Computed values

Crystal & Functional & Interfacial energy [J/m2] \\
\hline
Be on ZnS(110) & r2SCAN & 1.43 \\
Zr₃Ir–AlGaN₂(101̄0) interface & r2SCAN & -0.32 \\
TaIr₃–CdZnTe₂(110) interface & r2SCAN & 1.81 \\
PdSn₃–GaSb(100) interface & r2SCAN & 0.36 \\
PdSn₃–β-Ga₂O₃(001) interface & r2SCAN & 1.08 \\
Zr–H-terminated diamond(100) interface & r2SCAN & 1.92 \\
PdCu–InGaP₂(001) interface & r2SCAN & -0.06 \\
ErSi on AlN(000-1) & r2SCAN & 1.95 \\